Computed values

| Compound | Space group | Theory | Remark | Energy of mixing from Sc4AsSe4 and Sc4AsTe4 in the I4/m structure [meV/atom] |
|---|---|---|---|---|
| Sc4AsTe3Se | Cm | WC | doubtful: it includes the strain energy of another functional's geometry | 19.09 |